Simulation summary

ilmenite CoMnO3; AM05+SOC; total magnetic moment per atom: 0.00 μB per atom; vs expt.: saturation moment per atom 0.14 μB (ilmenite, approximate, per formula unit)